ωB97X-D3(BJ) predicts that the transition state for the gas-phase ligand-exchange reaction RhCl(CO)2 + GeH4 → RhH(CO)2 + GeH3Cl (step 1 of the 2-step singlet mechanism) has a Rh-Cl bond length (bond that breaks during the reaction) of 2.30 Å, a Rh-Cl Mayer bond order (bond broken by the reaction) of 0.80, a Ge-H bond length (bond that breaks during the reaction) of 1.99 Å, a Ge-H Mayer bond order (bond broken by the reaction) of 0.24, a d(Rh–H) for the bond formed by the reaction of 1.60 Å and a MBO of the Rh–H bond that forms in the reaction of 0.69.